DD-PBE0 on HSE06 geometries run on baddeleyite-type HfO2, W(Hf)-O(i) complex, charge +1, spin 1/2, about C1 symmetry, nucleus: Hf with 8 O at 2.05 to 2.36 Å, 2.11 Å from the atom with the most spin (remark: this charge is never the stable one; the isotropic part lacks core polarization) finished: ¹⁷⁷Hf Fermi contact hyperfine interaction = -26.4 MHz, axial part (A∥ − A_iso)/2 of the ¹⁷⁷Hf hyperfine tensor = -0.61 MHz